{"compound": "MgNi4Ga3", "space_group": "R-3m", "system": "(10-10) surface, 4.7 Å film", "method": "LDA", "remark": "doubtful: the cells may differ in a second way, such as a distortion that only some of them made, so their differences needn't come from the stated change", "E_vac − EF [eV]": 4.01}